wurtzite aluminum nitride (P6₃mc, no. 186), Zr–N defect pair (Zr_Al–Nᵢ), charge -2, atom: Zr with 6 N at 2.09 to 2.94 Å, part of the defect / r2SCAN ΔSCF (remark: such values missed their lab check, which had only other elements) / Zr 3d core-level binding energy shift relative to substitutional Zr on the Al site in charge state +1 -2.41 eV / initial-state contribution to the Zr 3d core-level shift relative to substitutional Zr on the Al site in charge state +1 -2.24 eV / Zr 3d XPS shift due to final-state effects (referenced to zirconium substituting for aluminum in the +1 charge state) -0.17 eV